compound & space group & case & theory & remark & formation energy [eV] \\
\hline
Pb$_3$Ge$_2$Si & P3m1, no. 156 & neutral vacant Pb site (next to 4 Ge), 24-atom cell, chemical potentials of the pure elements & r2SCAN & doubtful: it includes the strain energy of another functional's geometry & 1.1 \\
MgCdZn$_4$O$_6$ & P2/m, no. 10 & neutral Mg-on-Zn antisite (site 2 of 2), 24-atom cell, chemical potentials of the pure elements & PBEsol & - & -2.9 \\
Tl3NbS2Se2 & Fmm2 & neutral S vacancy, 32-atom cell, from the pure elements & PBE & - & 3.7 \\
beta-TaNO & P21/c & neutral O interstitial, 24-atom cell, from the pure elements & PBE & - & 1.9 \\
InGa$_5$P$_6$ & Cm, no. 8 & neutral vacant Ga site (site 3 of 3), 36-atom cell, chemical potentials of the pure elements & PET-OMat-S (machine-learned potential) & - & 4.2 \\
Mn$_2$TeSe & R-3m, no. 166 & neutral vacant Te site, 28-atom cell, chemical potentials of the pure elements & PET-OMat-S (machine-learned potential) & - & 2.0 \\
Mo4Se7Te & P3m1 & neutral Mo vacancy (site 1 of 4), 48-atom cell, from the pure elements & LDA & doubtful: it includes the strain energy of another functional's geometry & 3.6 \\
NiS & P4$_2$/mmc, no. 131 & neutral vacant S site, 32-atom supercell, S-rich conditions & PET-MAD-S 1.6 (machine-learned potential) & - & 3.6 \\